Compound, Case, Theory, Remark, Quadrupole coupling C_Q of ¹⁷O [MHz], Field-gradient asymmetry η
amorphous InGaZnO4, "O atom (bonded to 2 Ga and 1 Zn at 1.84 to 1.95 Å), defect-free, quenched sample 6", r²SCAN, such values missed their lab check; a learned potential made the glass, 3.73, 0.66